DFT results

crystal  system  theory  remark  log10 of the uptake rate on Ru(0001) over that on SiOCH (150 °C)  log10 of the uptake rate on Ru(0001) over that on SiOCH (250 °C)  log10 of the uptake rate on Ru(0001) over that on SiOCH (350 °C)
bare Ru(0001) versus methylated amorphous SiO2 (a model of SiOCH), with 2.8 Si-CH3 and 1.4 OH per nm²  initial uptake of RuO4 after the inhibitor hexafluoroacetylacetone (enol) (100 Pa; a full layer wherever it stays), precursor at 10 Pa  transition-state theory on optB88-vdW//r2SCAN+rVV10 (no better than guessing on published processes)  r2SCAN+rVV10 missed its lab check on sticking probabilities; first steps on ideal surfaces, not a film's selectivity; one patch of a glass that a learned potential made; the slab may have a lower form; this approach missed its lab check on selectivity; uptake on Ru(0001) is rough; uptake on SiOCH may be too low  5.0  4.2  3.6